DFT results

When the In2GaAs3 (11-20) surface (space group P3m1) (8.4 Å thin film) is calculated with PBE, the calculated band-gap energy is 0.98 eV.